Crystal  Case  Theory  Remark  in-plane IR intensity per cell (x + y) [km/mol]
hydroxylated monoclinic HfO2(-111), with 2.3 terminal OH and 2.3 bridging OH per nm²  band of the bend of OH bonded to Ga and Hf (mixed with the rock of CH3 bonded to C; the higher in wavenumber of 2 such; one mode per cell) at the reacting site after the step O-H* + GaEt3 → O-GaEt2* + C2H6, 1.3 nm² cell  PBEsol  not checked against measurements; the product may have lower forms; rough, from few k-points  9.2